Q: What does r2SCAN give for CaAl$_2$O$_4$ (P2$_1$/m)?
A: The theoretical density is 3.63 g/cc, the formation energy ΔE$_{cp}$ relative to the most competing phases is -11 meV per atom and the cohesive energy is 6.27 eV atom⁻¹.
When CaAl2O4 (monoclinic, P21/c) is measured, the density is 2.98 g/cm³ (298 K).